First-principles data

Task: estimate the r2SCAN+rVV10//rev-vdW-DF2 result for SiH3SiH2SiH2 adsorbed on Si-terminated NbSi2(10-12) precovered with 7.8 CH3O per nm² (1.53 nm² cell) (remark: the same calculation in rev-vdW-DF2 missed its lab check on clean surfaces; the surface itself rearranges; the layer rearranges into a higher form than its reference, and a lower one may exist).
Answer: formation energy (against SiH4(g) and H2(g)) 0.12 eV

Q: What does RPBE//rev-vdW-DF2 give for Zr(CH2)(CH3) adsorbed on Al-terminated D023-ZrAl3(110) (remark: the same calculation in rev-vdW-DF2 missed its lab check)?
A: The formation energy (against Zr(s), CH4(g) and H2(g)) is 1.22 eV.

Q: What does r2SCAN+rVV10//rev-vdW-DF2 give for Ni(tmeda) adsorbed on Si-terminated NiSi2(111) precovered with 5.2 Cl per nm² (1.15 nm² cell, tmeda: tetramethylethylenediamine) (remark: the same calculation in rev-vdW-DF2 missed its lab check on clean surfaces)?
A: The formation energy (against Ni(s), CH4(g), NH3(g) and H2(g)) is 4.31 eV and the change in adsorption energy from the clean surface (positive if weaker) is -0.07 eV.

Q: What does HSE06 (relaxed in HSE06) give for a-InGaZnO<sub>4</sub> with interstitial O (at a site where it rests at charge 0 as a peroxide ion, with O bonded to Ga at 2.04 Å, Zn at 2.16 Å, In at 2.27 Å, and O bonded to Ga at 2.06 Å, Ga at 2.15 Å, In at 2.42 Å, Fermi level at the conduction band minimum, against ½O2) (remark: a learned potential made the glass; not checked against measurements, and a related check on crystals missed; one site in one model; includes a lasting rearrangement of the glass)?
A: The formation energy (charge -2) is -1.24 eV.

Q: What does DD-PBE0 give for N on O's site in amorphous In-Zn oxide (In:Zn = 5:1) (at an O site originally bonded to In at 2.05 Å, In at 2.09 Å, In at 2.09 Å, Fermi level at the conduction band minimum, against ½N2 and ½O2) (remark: a learned potential made the glass; not checked against measurements, and a related check on crystals missed; one site in one model; may include the glass's own relaxation; includes a lasting rearrangement of the glass)?
A: The formation energy (charge +1) is 4.83 eV and the formation energy (charge -1) is 3.62 eV.

Q: What does optB88-vdW//rev-vdW-DF2 give for adsorbed CH<sub>3</sub>N(CH<sub>2</sub>)NH on Pt(111) (remark: the same calculation in rev-vdW-DF2 missed its lab check)?
A: The formation energy (against CH4(g), NH3(g) and H2(g)) is 2.62 eV.

Q: What does optB88-vdW//rev-vdW-DF2 give for adsorbed IrO on Ir(100) (remark: the same calculation in rev-vdW-DF2 missed its lab check)?
A: The formation energy (against Ir(s), H2O(g) and H2(g)) is 0.13 eV.

Q: What does rev-vdW-DF2 give for CH<sub>3</sub>O on Rh(211) with 5.6 preadsorbed Cl atoms per nm² (simulation cell of 1.07 nm² in the surface plane) (remark: this method missed its lab check on clean surfaces)?
A: The formation energy (against CH4(g), H2O(g) and H2(g)) is 1.18 eV and the change in adsorption energy from the clean surface (positive if weaker) is 0.78 eV.